DFT results

Q: What does PBEsol give for AlB₄N₅ in I-4m2?
A: The mean atomic volume is 6.7 A^3/atom.